## free-standing ZrO2(111) (cubic P-43m parent phase, thickness of 5 cation layers), -4.5% biaxial strain, clean surfaces, symmetry-constrained
r2SCAN+rVV10 results
remark: not checked against measurements; keeps its phase only while its symmetry is held
interplanar spacing of cation planes 1 and 2, indexed from the surface the polarization points toward: 3.091 Å
interplanar spacing of cation planes 2 and 3, indexed from the surface the polarization points toward: 3.159 Å
interplanar spacing of cation planes 3 and 4, indexed from the surface the polarization points toward: 3.161 Å
interplanar spacing of cation planes 4 and 5, indexed from the surface the polarization points toward: 3.157 Å

## bilayer of GaSe-type Ga2SSe (S-Ga-Ga-Se from the bottom) on GaSe in AbbA CbbC stacking, stacking order: bottom → top, anions: uppercase, in-plane lattices: strained to match
r2SCAN+rVV10 results
remark: not checked against measurements
energy vs. the AbbA BaaB stacking: 1.43 meV per unit cell
van der Waals gap (distance between facing atomic planes): 3.220 Å
potential step (top vacuum minus bottom vacuum): 210.1 mV
rigid-layer shear (C) mode frequency: 14.0 cm^-1
interlayer breathing mode frequency in the rigid-layer approximation: 24.6 cm^-1
sheet density of electrons donated by the lower layer to the upper layer: 0.35 ×10¹² cm⁻²

## amorphous InGaZnO_x (In/Ga/Zn molar ratio 5/1/6), Ga atom (bonded to 4 O; 2.24 Å from the defect) at interstitial H (charge -1; as H on metal; nearest metals In at 1.8 Å, Ga at 2.2 Å, Zn at 2.6 Å, Zn at 2.7 Å and Ga at 2.9 Å)
HSE06 on r2SCAN geometries results
remark: such values missed their lab check; a learned potential made the glass; usually not the lowest form at this charge
⁷¹Ga quadrupole coupling constant (C_Q): -13.4 MHz

## complexation equilibrium [Ce(SO4)(H2O)7]²⁺ + SO4²⁻ ⇌ [Ce(SO4)2(H2O)5] + 2 H2O in water, ligand, in any protonation state: sulfate
LC-ωPBE-D3(BJ)/SMD//B3LYP-D4 with no outer waters results
remark: the same calculation in ωB97M-V/SMD missed its lab check; the method's mean absolute error on like measurements is 10.4 log units
decadic logarithm of the complexation constant at 25 °C: 17.5

## amorphous HfO2/monolayer WS2 stack, Hf atom (bonded to 5 O at 1.94 to 2.56 Å and 1 S at 2.93 Å; 2.0 Å from the defect's centre; 1.4 Å into the amorphous HfO2 from the interface) at an O dangling bond (backed by two Hf) (charge -1; 1.2 Å into the amorphous HfO2 from the interface) in a stack
PBEsol ΔSCF on HSE06+D3(BJ) geometries results
remark: atoms' shifts narrowly missed their lab check; one small model of the interface; the frozen core made Hf's shifts 21% too large in test molecules
XPS binding-energy shift of Hf 4f from the same atom's defect-free value: -0.64 eV
ΔEB^initial(Hf 4f) vs. the same atom without the defect: -0.64 eV
final-state (screening) contribution to the Hf 4f binding energy shift relative to the same atom in the defect-free structure: 0.00 eV

## bare (0001) surface of α-Al2O3, surface Al atom (bonded to 3 O, and to Cl of the adsorbate; 0.5 Å above the adsorbate-free surface's top heavy atom) beside the adsorbed product of the step BCl3 → BCl2* + Cl*, surface coverage 0.73 nm⁻²
PBEsol ΔSCF on r2SCAN+rVV10 geometries results
remark: its lab check passed, but had no case like this; the product may have lower forms
XPS chemical shift of Al 2p3/2 from the substrate component: -0.50 eV

## monoclinic O3W (space group P21/c), N_O, 4e Wyckoff site, 2 W neighbours, mean distance 1.97 Å
r2SCAN with HSE06 band edges + a polaron self-interaction correction results
remark: an unsure finite-size correction; the host's gap is unsure; this method missed its lab check
(+5/+4) CTL above the VBM: 1.48 eV
(+5/+4) CTL below the CBM: 1.62 eV

## hexagonal BN, Si_B–C_B complex, at the measured lattice, charge +1, spin 1/2, about C1 symmetry, nucleus: C with 3 N at 1.34 to 1.38 Å, part of the defect, 2.66 Å from the atom with the most spin
PBEsol on HSE06 geometries results
A_iso(¹³C): 2.54 MHz
anisotropic ¹³C HFC A_aniso (A∥ = A_iso + 2A_aniso): 5.16 MHz
∫(ρ↑ − ρ↓) dV over the atom's Voronoi cell: 0.043 electrons

## bixbyite O3Y2, v_O–Si_Y complex, charge +2, spin 1/2, on the Y site with 6 O at a mean 2.28 Å, about C1 symmetry, nucleus: O with 1 Si at 1.68 Å and 3 Y at 2.46 to 2.76 Å, 2.46 Å from the atom with the most spin
HSE06 results
p-orbital spin population in the atom's PAW sphere: 0.009 electrons

## the reaction HCOOH* → HCOO* + H* on Ru(0001) precovered with 5.9 CH3 per nm², 1.02 nm² cell
RPBE//rev-vdW-DF2 results
remark: not checked against measurements
surface reaction energy ΔE, each adsorbate in its own cell: -1.13 eV

## amorphous GeS2, one Xe atom
transition-state theory on r2SCAN on r2SCAN+rVV10 geometries results
remark: not checked against measurements; a learned potential made the glass; uncertain by an order of magnitude or more; a real film may be far more permeable; in some cells the barrier is only a lower bound for its path, or the top is approximate, as no saddle converged
log10 of the permeation coefficient in mol/(m·s·Pa) (low-pressure limit, 25 °C, median of 5 cells): -36.1
log10 of the permeation coefficient in mol/(m·s·Pa) (low-pressure limit, 200 °C, median of 5 cells): -28.0
log10 of the permeation coefficient in mol/(m·s·Pa) (low-pressure limit, 400 °C, median of 5 cells): -23.9

## zinc-blende AsGa, Si_Ga–O_As complex, charge -1, spin 1/2, about Cs symmetry, nucleus: Si with 1 O at 1.60 Å and 3 As at 2.37 to 2.50 Å, part of the defect, 3.8 Å from the atom with the most spin
r2SCAN on HSE06 geometries results
remark: this charge is never the stable one
∫(ρ↑ − ρ↓) dV over the atom's Voronoi cell: 0.002 electrons